Calculated properties

At the MS2 level, Nb2W2S7Se (space group P3m1, no. 156) (+3% uniaxial strain parallel to [1-100]) shows a theoretical bandgap energy of 0.00 eV.
At the PBEsol level, Cd3SeTe2 (space group Imm2, no. 44) (ε_biax = +2.25% in the (001) plane) shows a theoretical bandgap energy of 0.42 eV.
At the rSCAN level, Pd2GeSi (space group P2_1/m, no. 11) shows a theoretical bandgap energy of 0.00 eV.
At the PBE+rVV10L level, CrFeZnTl (space group P4mm, no. 99) (remark: not the ground state) shows a theoretical bandgap energy of 0.00 eV.
At the HSE06@PBE level, Cs2AgSbBr6 double perovskite (ε_biax = -3% in the (001) plane) shows a theoretical bandgap energy of 1.36 eV. Measurements on unstrained Cs2AgSbBr6 (double perovskite, Fm-3m) find a band gap of 1.64 eV (indirect).
According to GFN1-xTB (tight binding), PbSi7C8 (space group P3m1, no. 156) (at 4 GPa) has a theoretical bandgap energy of 1.47 eV.
At the GW (G0W0 from PBE) level, thortveitite (Sc2Si2O7) (ε_biax = +3% in the (001) plane) shows a theoretical bandgap energy of 6.90 eV.
At the GW (G0W0 from PBE) level, SnPtS3Se (space group P3m1, no. 156) (ε_biax = -1.6% in the (0001) plane) shows a theoretical bandgap energy of 1.19 eV.
According to PBE, BaSrHf2O6 (space group Pmm2, no. 25) has a theoretical bandgap energy of 3.70 eV.
According to GLLB-SC, a two-dimensional (2D) nanosheet of Sb2Se2Te (ε_biax = -1.6% in plane) has a theoretical bandgap energy of 1.41 eV.
According to HSE06, BaPbCl6 (space group R-3m) has a theoretical bandgap energy of 1.51 eV.
At the LDA (VWN) level, Cd2SSe (space group R-3m, no. 166) shows a theoretical bandgap energy of 0.00 eV.